Calculated properties

Crystal & System & Method & Remark & Nearest-neighbour distance of the H atom (H–Hf), q = -1 [Å] & net atomic charge on the H atom from IAO population analysis, charge state -1 [e] \\
\hline
interstitial H near the interface of amorphous HfO2 on monolayer WSe2 & 0.3 Å into the monolayer WSe2 from interface 1, bonded to 1 O at charge +1, bonded to 1 Hf at charge -1 & HSE06+D3(BJ) & one site in one model & 1.875 & -0.35 \\